Computed values

When an O atom (neighbours In at 2.06 Å (which has 4 O), In at 2.09 Å (5 O), In at 2.25 Å (6 O), In at 2.54 Å (7 O); 2.5 Å from the defect) at an O vacancy holding one H (charge +1; as H on metal; the missing O was bonded to 3 In; nearest metals In at 2.1 Å, In at 2.1 Å, In at 2.6 Å, In at 3.3 Å and Zn at 3.5 Å) in amorphous phase of In-Ga-Zn-O with 2:1:2 cation stoichiometry is calculated with r²SCAN (remark: not checked against measurements; a learned potential made the glass; without the cell's charged background, about 0.2 eV higher per unit of positive charge; with the core hole its sign may differ), the O 1s BE shift (initial state only) vs. mean O BE of the defect-free film is 0.68 eV and the initial-state ΔBE(O 1s) vs. the same atom without the defect is 0.51 eV.